Computed values

optB88-vdW//rev-vdW-DF2 gives the elementary step C2H5* → C2H4* + H* on the Al-terminated (001) surface of θ-phase CuAl2 at a preadsorbed O coverage of 10.9 nm⁻² (slab cell with a surface area of 1.46 nm²) (remark: the same calculation in rev-vdW-DF2 missed its lab check on clean surfaces' barriers; the surface itself rearranges; an adsorbed state may be short-lived; the layer has a lower arrangement that the search missed; may include a further rebuilding of the surface) a forward activation barrier from the adsorbed reactant of 1.35 eV.
DD-PBE0 on HSE06 geometries gives Si on Ga's site next to interstitial O in InGaZnO4 (space group P2/m) (Ga and Zn ordered in rows, charge 0, spin 1/2, about C1 symmetry, nucleus: Ga with 5 O at 1.83 to 2.16 Å, 3.46 Å from the atom with the most spin) (remark: this charge is never the stable one; the isotropic part lacks core polarization) an isotropic hf interaction constant a of ⁶⁹Ga of -44.8 MHz and a ⁶⁹Ga anisotropic hyperfine parameter b (A∥ = a + 2b) of 2.89 MHz.
harmonic transition-state theory on RPBE//rev-vdW-DF2 predicts that the elementary step Al(C2H5)3Cl* + * → Al(C2H5)2Cl* + C2H5* on Al-terminated Al3Ti(110) (remark: an earlier saddle may be higher; only an estimate, as no saddle converged; further bonds break past the saddle) has a base-10 logarithm of the forward reaction rate constant in s⁻¹ at 200 °C of 8.5, a base-10 logarithm of the forward reaction rate constant in s⁻¹ at 300 °C of 9.3, a base-10 logarithm of the forward reaction rate constant in s⁻¹ at 400 °C of 9.8 and a log10 of the reverse rate coefficient in s⁻¹ per surface site at 300 °C, for unit coverages of the reacting species of 7.2.
PBEsol ΔSCF on r²SCAN+rVV10 geometries predicts that a surface Co atom (bonded to 7 Si, and to Ge of the adsorbate; 0.5 Å below the adsorbate-free surface's top heavy atom) beside reacted GeH4 (split into GeH2 (on Co and Si) and 2 × H (on Si)) on CoSi2(111) (bare, Si-Co-Si termination) (adsorbate coverage of 0.91 per nm²) (remark: its lab check passed, but had no case like this; its calibration, in a metal, may not carry over; other products may be lower) has a Co 2p3/2 core-level binding energy relative to EF (calibrated against one experimental peak) of 778.67 eV.
ωB97M-V//ωB97X-D3(BJ) gives the homogeneous gas-phase silylation step SiCl4 + SiH2Cl2 → SiHCl2SiCl3 + HCl an Eckart tunnelling factor κ at 100 °C for the highest TS of 2.3, an Eckart tunnelling factor κ at 200 °C for the highest TS of 1.6, an Eckart tunnelling factor κ at 300 °C for the highest TS of 1.4 and an Eckart tunnelling factor κ at 400 °C for the highest TS of 1.3.
scalar-relativistic ωB97M-V predicts that a two-atom system of uncharged Fe and Br in free space (state: lowest found, energy reference: free atoms) (remark: not checked against measurements) has an interatomic potential at 0.6 Å of 827.9 eV, an interatomic potential at 0.7 Å of 487.1 eV, an interatomic potential at 0.8 Å of 291.2 eV, an interatomic potential at 0.9 Å of 175.2 eV, an interatomic potential at 1 Å of 107.3 eV and an interatomic potential at 1.1 Å of 67.32 eV.
ωB97M-V/SMD//B3LYP-D4 predicts that the aqueous reaction in which a water molecule cleaves the B-O bond of B(OH)2-OSi(OH)3 (model cluster for borosilicate glass) (associative reaction in pure water with 3 more waters included explicitly, alternative to the lowest route found) (remark: this method missed its lab check) has a Gibbs free energy barrier at 25 °C (largest rise from the reactants or any preceding minimum) of 56.0 kJ/mol.
ωB97M-V/C-PCM//B3LYP-D4 predicts that the aqueous cleavage of the Si-Si bond of Si(SiH3)(OH)2-SiH3 (a cluster model of silicon) by HF (3 further explicit waters, etchant at 1 mol/L, associative path) (remark: this method missed its lab check) has a Gibbs free energy barrier at 25 °C (largest rise from the reactants or any preceding minimum) of 81.0 kJ/mol and a log10 k (Eyring, per bond, k in s⁻¹, 25 °C, 1 M etchant) of -1.4.